Computed values

When CrN3NbTi (P3m1, #156) is calculated with r²SCAN, the average DOS within approximately ±0.2 eV of the Fermi level is 0.343 states/eV per atom, the electron spin polarization in an energy window around E_F is -13.21 % and the maximum local spin moment is 2.583 Bohr magnetons.

We ran GGA-PBEsol on Cu4Ti5W (P4/mmm, #123) (using the Ti5WRu4 cell parameters) and found that its average DOS within approximately ±0.2 eV of the Fermi level is 1.001 states/eV per atom, its electron spin polarization in an energy window around E_F is 3.82 % and its maximum local spin moment is 0.582 Bohr magnetons.

When Au3Cu7 (C2/m, #12) is calculated with GGA-PBEsol, the average DOS within approximately ±0.2 eV of the Fermi level is 0.285 states/eV per atom.

When AlMo5TaTi (I4mm, #107) is calculated with optPBE-vdW, the average DOS within approximately ±0.2 eV of the Fermi level is 0.938 states/eV per atom.

When Sc3Sn2Ta (P-3m1, #164) is calculated with r²SCAN, the average DOS within approximately ±0.2 eV of the Fermi level is 0.891 states/eV per atom, the arithmetic mean of the Voigt and Reuss shear moduli is 41.80 GPa, the isotropic Young's modulus in the Voigt–Reuss–Hill (VRH) scheme is 109.2 GPa, the elastic constant C11 is 159.2 GPa, the elastic constant C12 is 82.11 GPa and the elastic constant C13 is 56.08 GPa.

When Nb4Ti (C2/m, #12) (+0.8% [100] uniaxial strain) is calculated with r²SCAN, the average DOS within approximately ±0.2 eV of the Fermi level is 1.328 states/eV per atom, the E(ε) − E(0) is 0.390 meV atom⁻¹ and the applied uniaxial stress (σ > 0 for tension) is 1.085 GPa.

We ran r²SCAN on BiPd2Te (P-6m2, #187) (under uniaxial strain of +2.4% in the [1-100] direction, other dimensions fixed) and found that its average DOS within approximately ±0.2 eV of the Fermi level is 0.500 states/eV per atom, its ⟨v_F⟩ is 5.934 10⁵ m/s, its E(ε) − E(0) is 5.151 meV atom⁻¹ and its applied uniaxial stress (σ > 0 for tension) is 3.039 GPa.

We ran LDA on C2Y3 (R-3m, #166) (external pressure of 1.5 GPa) and found that its average DOS within approximately ±0.2 eV of the Fermi level is 0.393 states/eV per atom.